Calculated properties

Q: What does WC give for tetragonal AgSc3As2Se2 (P-4m2)?
A: The formation energy is -0.88 eV atom⁻¹.

Task: estimate the r²SCAN+D3(BJ) result for GeSi2C2Sn (P3m1).
Answer: V/N 15.4 Å3/atom

Q: What does HSE06 give for tetragonal LaPdZnGe2 (lanthanum palladium zinc germanide) (I-4m2)?
A: The density of electronic states g(E) within roughly 0.2 eV on either side of the Fermi level is 0.187 states/eV per atom.

Q: What does vdW-DF-C09 give for hexagonal Mo-Pd compound MoPd3 (P63/mmc)?
A: The density of electronic states g(E) within roughly 0.2 eV on either side of the Fermi level is 0.942 states/eV per atom.

Q: What does PBEsol give for InAl6P7 (R3m)?
A: The formation energy is -0.51 eV atom⁻¹.

Task: estimate the PBEsol result for cubic Ag2NaIrH6 (silver sodium iridium hydride) (Fm-3m).
Answer: average electronic part of the relative permittivity 5.962, polarization-averaged long-wavelength refractive index 2.442 and Δn (n_e − n_o) 0.000

Task: estimate the HSE06 result for tetragonal Cs-Rb-Ca-Bi compound CsRbCa2Bi2 (P4mm).
Answer: calculated energy gap 1.46 eV

Task: estimate the HSE06 result for tetragonal Nb-Ni-Al compound NbNi2Al (P4/mmm) (constrained to the NbPd2Al lattice).
Answer: calculated energy gap 0.00 eV
Measurements on unstrained NbNi2Al (Heusler, Fm-3m) find a band gap of 0 eV (a metal, no gap).

Q: What does r2SCAN give for tetragonal SrNi2Si2 (strontium nickel silicide) (I4/mmm)?
A: The density of electronic states g(E) within roughly 0.2 eV on either side of the Fermi level is 0.560 states/eV per atom, the free-carrier plasma energy averaged over all directions is 5.429 eV, the ħω_p,ab is 5.688 eV, the free-carrier plasma energy in the c direction is 4.869 eV, the orientation-averaged ρλ product is 9.899 10⁻¹⁶ Ω m² and the ρ_0λ within the basal plane is 8.707 10⁻¹⁶ Ω m².

Q: What does PET-MAD-S 1.6 (machine-learned potential) give for triclinic RbSnScF6 (rubidium tin scandium fluoride) (P1) (remark: doubtful)?
A: The Voigt–Reuss–Hill shear modulus is 11.68 GPa, the Young's modulus E in the Hill approximation is 29.20 GPa, the VRH Poisson's ratio is 0.250, the polycrystalline longitudinal sound velocity is 2.985 km s⁻¹, the v_t (polycrystal) is 1.723 km s⁻¹ and the Θ_D (elastic) is 221.4 K.

Q: What does HSEsol give for MnRh (Pm-3m) (+2.4% biaxial strain in the (110) plane) (remark: without LO-TO splitting)?
A: The maximum zone-center phonon frequency (no LO-TO splitting) is 234 cm^-1.

Q: What does PBEsol+SOC give for tetragonal Mn4Al3Si (manganese aluminum silicide) (P4/mmm) (biaxially strained by +2.25% in the (001) plane)?
A: The density of electronic states g(E) within roughly 0.2 eV on either side of the Fermi level is 0.880 states/eV per atom, the largest single-site spin moment (m_max) is 1.937 μB and the magnitude of the largest atomic orbital magnetic moment is 0.047 μB.

Q: What does PBEsol give for monoclinic Ge7Sn (Cm)?
A: The formation energy is 0.03 eV atom⁻¹.

Q: What does HSE12s give for orthorhombic Mo-Pt-Pd compound Mo2PtPd3 (Pmm2)?
A: The density of electronic states g(E) within roughly 0.2 eV on either side of the Fermi level is 0.510 states/eV per atom.

Q: What does PBEsol give for rhombohedral indium(III) fluoride (R-3c)?
A: The C44 is 36.03 GPa, the highest zone-center phonon frequency of the computed cell is 585.0 cm^-1, the polycrystalline longitudinal sound velocity is 3.051 km s⁻¹, the v_t (polycrystal) is 2.089 km s⁻¹ and the Θ_D (elastic) is 273.3 K.

Q: What does r2SCAN give for cubic Li-Ti-Pd-In compound LiTiPdIn (F-43m)?
A: The formation energy is -0.53 eV atom⁻¹.